We ran PBE+SOC on β-Sn (I41/amd) (+3% biaxial strain in the (001) plane, other dimensions held) and found that its density of states within about 0.2 eV of the Fermi level is 0.545 states/eV per atom and its mean Fermi velocity is 11.68 10⁵ m/s.

We ran LAK on iron monotelluride (P63/mmc) and found that its density of states within about 0.2 eV of the Fermi level is 1.073 states/eV per atom, its mean Fermi velocity is 2.562 10⁵ m/s, its spin polarisation near the Fermi level is -60.19 % and its largest spin moment on one atom is 3.164 μB. Experimentally, FeTe (P4/nmm) has an ordered moment of 2.3 μB (for Fe, approximate).

We ran r²SCAN+rVV10 on the Ti-W-Al compound TiWAl2 (P4/mmm) (remark: doubtful) and found that its density of states within about 0.2 eV of the Fermi level is 0.661 states/eV per atom and its mean Fermi velocity is 3.385 10⁵ m/s.

We ran AM05 on TiTaGe2Si2 (F222) and found that its density of states within about 0.2 eV of the Fermi level is 0.281 states/eV per atom.

We ran DFT (PBE) on hcp zinc metal (-1% uniaxial strain along [0001]) and found that its density of states within about 0.2 eV of the Fermi level is 0.196 states/eV per atom, its mean Fermi velocity is 14.54 10⁵ m/s, its energy relative to the unstrained cell is 0.877 meV/atom and its uniaxial stress, positive in tension is -1.191 GPa.

When rhombohedral Sb (R-3m) is calculated with DFT-LDA (remark: doubtful), the density of states within about 0.2 eV of the Fermi level is 0.067 states/eV per atom.

When the lead germanide PbGe3 (P3m1) (on the lattice of SnGe3) is calculated with DFT (PBE), the density of states within about 0.2 eV of the Fermi level is 0.141 states/eV per atom.

We ran DFT (PBEsol) on RuNiGeSi (P21/m) (+4.5% biaxial strain in the (010) plane, other dimensions held) and found that its density of states within about 0.2 eV of the Fermi level is 0.439 states/eV per atom, its energy relative to the unstrained cell is 71.64 meV/atom and its mean in-plane stress, positive in tension is 16.87 GPa.

When tantalum digermanide (I4/mmm) (at 3 GPa) is calculated with DFT (PBEsol), the density of states within about 0.2 eV of the Fermi level is 0.268 states/eV per atom and the mean Fermi velocity is 7.961 10⁵ m/s.

We ran DFT (r2SCAN) on the iron cobalt nickel silicide FeCoNiSi6 (Imm2) and found that its density of states within about 0.2 eV of the Fermi level is 0.371 states/eV per atom.

When the Ag-Cu-Al compound AgCuAl2 (Pmm2) is calculated with PW91, the density of states within about 0.2 eV of the Fermi level is 0.244 states/eV per atom and the mean Fermi velocity is 8.482 10⁵ m/s.

When Hf2CSi (R-3m) (+2% biaxial strain in the (0001) plane) is calculated with DFT (PBEsol) (remark: doubtful: the k-mesh, or the interpolation on it, may be too coarse), the density of states within about 0.2 eV of the Fermi level is 0.381 states/eV per atom and the mean Fermi velocity is 5.615 10⁵ m/s.

When ordered ZrGe0.75Sn0.25 (P3m1) (+1.2% biaxial strain in the (0001) plane) is calculated with DFT (PBE), the density of states within about 0.2 eV of the Fermi level is 0.662 states/eV per atom.

We ran WC on NiAs-type PtSn (P63/mmc) and found that its density of states within about 0.2 eV of the Fermi level is 0.373 states/eV per atom and its mean Fermi velocity is 9.869 10⁵ m/s.

We ran SCAN on In2AlNAs2 (Imm2) and found that its density of states within about 0.2 eV of the Fermi level is 0.051 states/eV per atom.

When ordered Sn0.125Ge0.875 (Pmm2) is calculated with DFT (PBE), the density of states within about 0.2 eV of the Fermi level is 0.043 states/eV per atom.

When PbSiCSn (P3m1) is calculated with DFT (PBEsol), the density of states within about 0.2 eV of the Fermi level is 0.280 states/eV per atom.

We ran DFT (PBE) on the Sr-Be-Ti-Pb compound SrBeTiPb2 (P4/nmm) (remark: doubtful) and found that its density of states within about 0.2 eV of the Fermi level is 0.659 states/eV per atom and its largest spin moment on one atom is 1.035 μB.

We ran LDA (VWN) on the Hg-In compound HgIn (R-3m) (+2.4% biaxial strain in the (0001) plane) and found that its density of states within about 0.2 eV of the Fermi level is 0.456 states/eV per atom and its mean Fermi velocity is 12.26 10⁵ m/s.

We ran AM05 on TiPb2S4Se2 (P-3m1) and found that its density of states within about 0.2 eV of the Fermi level is 0.462 states/eV per atom.

When the La-Ag-Pb-Ga compound La2Ag4PbGa (R-3m) (+1.8% shear strain between [1-100] and [0001]) is calculated with DFT-LDA, the density of states within about 0.2 eV of the Fermi level is 0.302 states/eV per atom, the energy relative to the unstrained cell is 0.046 meV/atom and the shear stress is 0.097 GPa.

When α-hafnium metal is calculated with DFT (PBEsol), the density of states within about 0.2 eV of the Fermi level is 0.794 states/eV per atom.

When the lithium bismuth vanadium oxide Li2BiVO6 (P4/m) is calculated with WC (remark: doubtful), the density of states within about 0.2 eV of the Fermi level is 0.127 states/eV per atom.

When Mg2AsTe2 (P63/mmc) (at 1.5 GPa) is calculated with DFT (PBEsol), the density of states within about 0.2 eV of the Fermi level is 0.664 states/eV per atom.